Simulation summary

compound & symmetry & system & method & remark & result \\
\hline
MnZnS2 & Cm & Mg substituting for Zn, 1 in 8 & PBE & - & net spin magnetic moment per cell 0.000 μ_B; maximum spin magnetic moment on a single atom 3.907 μ_B \\
Sn2GeSiO8 & Cmmm & Bi substituting for Sn, 1 in 4 & PBE & doubtful & net spin magnetic moment per cell 0.122 μ_B; maximum spin magnetic moment on a single atom 0.026 μ_B \\
MgCl$_2$ (magnesium chloride) & P4$_2$/mnm & Te substituting for Cl (TeCl), -1% biaxial strain in the (001) plane, 1/16 doping & PBE & - & net spin magnetic moment per cell 1 μ_B; maximum spin magnetic moment on a single atom 0.457 μ_B \\
Ti$_3$SrBa$_2$O$_9$ & Pm & Fe substituting for Ti (FeTi) (site 1 of 2), sublattice concentration 1/6 & PBE & - & net spin magnetic moment per cell 4 μ_B; maximum spin magnetic moment on a single atom 3.061 μ_B \\
löllingite (iron diarsenide) & - & neutral Ar interstitial (Ar$_{\mathrm{i}}$), periodic cell with 24 atoms & PBEsol & - & net spin magnetic moment per cell 1.969 μ_B; maximum spin magnetic moment on a single atom 0.580 μ_B \\
YSi$_2$NbO$_8$ & I$\bar{4}$m2 & Ga substituting for Si (GaSi) (site 1 of 2), doped with 12.5% gallium & PBE & doubtful: the moment doesn't fit the electron count, so bands are partly filled on this k-mesh & net spin magnetic moment per cell 0.838 μ_B; maximum spin magnetic moment on a single atom 0.055 μ_B \\
ordered W$_{0.75}$Mo$_{0.25}$S$_2$ & Pmm2 & neutral antisite Mo on the S sublattice (MoS) (site 3 of 4), periodic cell with 24 atoms & rev-vdW-DF2 & - & net spin magnetic moment per cell 2 μ_B; maximum spin magnetic moment on a single atom 1.648 μ_B \\
BiLi$_3$S$_3$ & R3c & Pb substituting for Bi (PbBi), doped with 12.5% lead & PBEsol & doubtful: the moment doesn't fit the electron count, so bands are partly filled on this k-mesh & net spin magnetic moment per cell 0.750 μ_B; maximum spin magnetic moment on a single atom 0.081 μ_B \\
HfSiC$_2$ & R3m & B substituting for Si (BSi), sublattice concentration 1/7 & PBEsol & doubtful & net spin magnetic moment per cell 0.302 μ_B; maximum spin magnetic moment on a single atom 0.042 μ_B \\
rutile-type silica & - & neutral Si monovacancy (VSi), periodic cell with 48 atoms & HSE06 & doubtful: differences from other cells or methods may come from unequal k-meshes, smearings or other settings & net spin magnetic moment per cell 4 μ_B; maximum spin magnetic moment on a single atom 0.435 μ_B \\
Ga$_2$InScO$_6$ & P$\bar{3}$m1 & neutral Sc self-interstitial (Sc$_{\mathrm{i}}$), periodic cell with 30 atoms & r2SCAN & doubtful & net spin magnetic moment per cell 0.255 μ_B; maximum spin magnetic moment on a single atom 0.038 μ_B \\
In8Te3Se3S2 & P3m1 & Si substituting for In (site 4 of 8), 4.17% Si & LDA & doubtful & net spin magnetic moment per cell 0.000 μ_B; maximum spin magnetic moment on a single atom 0.000 μ_B \\
perovskite potassium nickel trifluoride & Pm$\bar{3}$m & neutral Ni monovacancy (VNi), periodic cell with 40 atoms & revPBE & - & net spin magnetic moment per cell 0.036 μ_B; maximum spin magnetic moment on a single atom 1.613 μ_B \\
Al$_2$CuAgO$_4$ & P$\bar{6}$m2 & neutral Ag monovacancy (VAg), periodic cell with 32 atoms & PBE & doubtful & net spin magnetic moment per cell 0.061 μ_B; maximum spin magnetic moment on a single atom 0.036 μ_B \\
ordered CdS$_{0.5}$Se$_{0.5}$ & P3m1 & Ag substituting for Cd (AgCd) (site 2 of 6), doped with 5.56% silver & PW91 & doubtful: the moment doesn't fit the electron count, so bands are partly filled on this k-mesh & net spin magnetic moment per cell 0.556 μ_B; maximum spin magnetic moment on a single atom 0.109 μ_B \\
W2S3Se & P3m1 & Cl substituting for S (site 5 of 6), 5.56% Cl & PBE+D3(BJ) & doubtful & net spin magnetic moment per cell 0.247 μ_B; maximum spin magnetic moment on a single atom 0.046 μ_B \\
Ba3BiN & P6_3/mmc, hexagonal & Al-on-Bi substitution, 16.7% Al doping & PBE & - & net spin magnetic moment per cell 2 μ_B; maximum spin magnetic moment on a single atom 0.138 μ_B \\
Ga3Al2As2Sb3 & Cm & neutral Sb-on-Al antisite (next to 4 Sb), 30-atom cell & LAK & doubtful & net spin magnetic moment per cell 0.218 μ_B; maximum spin magnetic moment on a single atom 0.049 μ_B \\
ZnLaPO & Pmmn & neutral P monovacancy (VP), +0.5% biaxial strain in the (100) plane of the ordered structure, 32-atom supercell & r2SCAN & doubtful & net spin magnetic moment per cell 0.356 μ_B; maximum spin magnetic moment on a single atom 0.039 μ_B \\
ordered In$_{0.4}$Ga$_{0.6}$Sb & P1 & neutral In monovacancy (VIn) (site 1 of 2), periodic cell with 30 atoms & PBE & doubtful: the moment doesn't fit the electron count, so bands are partly filled on this k-mesh & net spin magnetic moment per cell 0.553 μ_B; maximum spin magnetic moment on a single atom 0.046 μ_B \\
Cs2PbO3 & Cmcm & N substituting for O (3-fold site), 16.7% N & PBEsol & - & net spin magnetic moment per cell 1 μ_B \\
In3GaO6 & R3 & W substituting for In (site 3 of 3), 1 in 12 & LDA & doubtful: the moment doesn't fit the electron count, so bands are partly filled on this k-mesh & net spin magnetic moment per cell 1.88 μ_B; maximum spin magnetic moment on a single atom 1.403 μ_B \\
LiGaSe$_2$ (LGSe) & R3m & neutral Ga monovacancy (VGa), periodic cell with 28 atoms & PBE & - & net spin magnetic moment per cell 2.999 μ_B \\
MgK$_2$H$_4$ & I4/mmm & O substituting for H (OH) (2-fold site), 5% O-doped, under +3.6% (001) epitaxial strain & MS2 & - & net spin magnetic moment per cell 1 μ_B; maximum spin magnetic moment on a single atom 0.395 μ_B \\